First-principles data

1. Rh₃Cu intermetallic in P-6m2, (11-20) surface plane, 5.3 Å thick: DFT-HSE06 work function 4.45 eV